Simulation summary

Compound & System & Functional & Remark & Bader charge of the attacked Hf [e] & Bader charge of the leaving O [e] & Bader charge of the molecule's Br [e] & Bader charge of the transferred H [e] \\
\hline
vitreous HfSiO$_{4}$ & reaction Hf-O + HBr → Hf-Br + H-O of one molecule with one Hf-O bond, reaction product at a typical 2.11 Å bond, attacked Hf 6-fold coordinated by O, leaving O bound to 1 Si and 2 Hf at 92° and 135° to the bond & r2SCAN+rVV10 & a learned potential made the glass; other bonds change too; the attacked bond doesn't fully break & 2.62 & -1.46 & -0.58 & 0.63 \\